- In5P2AsNSb (space group Cm): PET-OMat-S (machine-learned potential) formation energy per atom -0.06 eV per atom
- TiRuAuSn (space group I4̄m2): LAK formation energy per atom -0.18 eV per atom
- TiPtHg (space group P4/nmm): HSE formation energy per atom -0.56 eV per atom
- CaMg₂La (space group Fm3̄m): HSE formation energy per atom -0.15 eV per atom
- MoRu₄Co (space group R3): LDA (remark: doubtful: it includes the strain energy of another functional's geometry) formation energy per atom 0.02 eV per atom
- Lu3C2 (space group P-3m1): rev-vdW-DF2 formation energy per atom -0.43 eV per atom
- SrMgNBr (space group R3̄m): r2SCAN+D3(BJ) (remark: doubtful: it includes the strain energy of another functional's geometry) formation energy per atom -1.36 eV per atom
- Mg₂HgSeTe₂ (space group Cm): AM05 (remark: doubtful: it includes the strain energy of another functional's geometry) formation energy per atom -0.68 eV per atom
- ordered Sr₀.₂₅Ca₀.₇₅Te₀.₅S₀.₅ (space group Cmmm): vdW-DF-cx formation energy per atom -1.93 eV per atom
- ordered Sc₀.₃₇₅In₀.₃₇₅Ga₀.₂₅N (space group P2/m): r²SCAN formation energy per atom -0.77 eV per atom
- ZrRuAl (space group P6̄2m): HSE (remark: doubtful: it includes the strain energy of another functional's geometry) formation energy per atom -0.76 eV per atom
- In3Al2P3As2 (space group Imm2): MACE-MPA-0 (machine-learned potential) formation energy per atom -0.36 eV per atom